DFT results

| formula | symmetry | case | method | result |
|---|---|---|---|---|
| Na₂AgAs | Cmcm, no. 63 | 300 K | DFT (r2SCAN) | a-axis phonon thermal conductivity κph 1.1 W/mK; b-direction phonon thermal conductivity kph 1.2 W/mK; lattice part of the thermal conductivity along c 1.8 W/mK |
| YAgF₄ | P4/mmm, no. 123 | - | DFT (r2SCAN) | Y–F nearest-neighbor distance 2.29 Å; Ag–F nearest-neighbor distance 2.54 Å |
| BaPbSi2O6 | Cmcm | - | DFT (r2SCAN) | E above hull 0.0 meV atom⁻¹; atomization energy per atom 5.95 eV per atom; theoretical density 5.26 g/cm³; ΔEf with SOC -2.796 eV per atom |
| CaCuTeF | P4/nmm, no. 129 | holes in the valence band | HSE06 + spin-orbit coupling | highest power factor normalised by the relaxation time at room temperature 13 ×10¹⁰ W/(m K² s); highest power factor normalised by the relaxation time at 600 K 35 ×10¹⁰ W/(m K² s); highest power factor normalised by the relaxation time at 900 K 57 ×10¹⁰ W/(m K² s) |
| NaSr₂IO₆ | P2₁/c, no. 14 | - | DFT (r2SCAN) | constant-volume specific heat capacity at 298 K 0.463 kJ/(kg K) |
| boron monophosphide | R-3m, no. 166 | - | DFT (r2SCAN) | B phonon band center 672 cm-1; P phonon band center 410 cm-1 |
| B2AsP | I-42d | - | DFT (r2SCAN) | root-mean-square displacement of boron along the c axis at 298 K 0.062 Å; u_rms of B perpendicular to c at 298 K 0.062 Å; root-mean-square displacement of arsenic along the c axis at 298 K 0.052 Å; u_rms of As perpendicular to c at 298 K 0.052 Å; root-mean-square displacement of phosphorus along the c axis at 298 K 0.053 Å; u_rms of P perpendicular to c at 298 K 0.053 Å |
| Tl₃SbS₃ | R3m, no. 160 | CB electrons | HSE06 + spin-orbit coupling | (S²σ/τ)_max at room temperature subject to abs(S) ≥ 100 μV/K 8.2 ×10¹⁰ W/(m K² s) |